Calculated properties

| Formula | Theory | Remark | Result |
|---|---|---|---|
| amorphous Fe54B30Co16 | DFT-r2SCAN | a learned potential made the glass | gravimetric density 7.337 g/cm³; average atomic coordination 11.975; average bond distance 2.398 angstrom; formation energy per atom -0.027 eV per atom |
| amorphous In72Hf28 oxide | r2SCAN+rVV10 | a learned potential made the glass; this method failed its lab check; its conductivities tend to be low | κAF at room temperature 0.824 W/(m·K); thermal diffusivity (300 K) 0.327 mm²/s |